First-principles data

| Compound | Space group | Case | Method | Bulk modulus K [GPa] |
|---|---|---|---|---|
| TiMoSi | Pnma | - | r2SCAN | 195 |
| W7Mo | Im-3m, cubic | - | r2SCAN | 314 |
| Sc7V9O24 | P1, triclinic | - | r²SCAN+U | 196 |
| ScSnO2 | R-3m, rhombohedral | - | r2SCAN | 128 |
| MnAs2O6 | P-31m, trigonal | - | r²SCAN+U | 153 |
| Y12Ag5In | Immm, orthorhombic | - | r2SCAN | 55 |
| Bi2SeS2 | Pnma, orthorhombic | - | r²SCAN+rVV10 | 30 |
| Re2Al | I4/mmm, tetragonal | - | PBEsol | 273 |
| ikunolite (Bi4S3) | R-3m, rhombohedral | - | r²SCAN+rVV10 | 37 |
| Zn4Te3Se | P-43m | - | r2SCAN | 53 |
| MnAl2 | Immm, orthorhombic | ISPIN = 1 | r2SCAN | 158 |
| HfTi5N6 | C2/m, monoclinic | - | r2SCAN | 284 |
| CsCr5S8 | C2/m, monoclinic | - | r2SCAN | 64 |
| Cs2KZrOF5 | I4mm, tetragonal | - | r2SCAN | 36 |
| InOF | Fddd | - | r2SCAN | 159 |
| MnIrSi | Pnma, orthorhombic | - | r2SCAN | 181 |
| Ti3Tc2Al | P-3m1 | - | r2SCAN | 182 |
| Sr3Cu4Ag4 | Immm, orthorhombic | - | r2SCAN | 54 |
| Ti2Ni3Ir3 | P4mm, tetragonal | - | r²SCAN+rVV10 | 263 |
| La2Rh2Zn | C2/c, monoclinic | - | r2SCAN | 86 |
| BaMn2O4 | P21/m, monoclinic | - | r²SCAN+rVV10 | 104 |
| HfZr5Si4 | P4/m, tetragonal | - | r2SCAN | 140 |
| Rb3NaRu2O8 | P-3m1 | - | r2SCAN | 30 |
| Cu2ZnSiSe2S2 | C2, monoclinic | - | r2SCAN | 78 |